Computed values

Formula & System & Functional & Remark & Share of the assigned vibration in the band [%] \\
\hline
α-cristobalite SiO2(101) surface with 4.9 single silanol groups per nm² & band of the torsion of OH bonded to Si (mixed with the rock of CH3 bonded to N; the highest in wavenumber of 3 such; one mode per cell) at the reacting site after the step O-H* + SiMe2(NMe2)2 → O-SiMe(NMe2)2* + CH4, simulation cell of 1.6 nm² & r2SCAN+rVV10 & the product may have lower forms & 50 \\